{"compound": "SrCa5S2Se4", "space_group": "C2/m", "method": "revTPSS", "remark": "doubtful: it includes the strain energy of another functional's geometry", "energy relative to the composition-weighted average of Sr₃SSe₂ and Ca₃SSe₂ in their Immm forms [meV/atom]": 7.656}
{"compound": "Sr2CaSSe2", "space_group": "C2/c", "method": "rev-vdW-DF2", "remark": "doubtful: it includes the strain energy of another functional's geometry", "energy relative to the composition-weighted average of Sr₃SSe₂ and Ca₃SSe₂ in their Immm forms [meV/atom]": 13.15}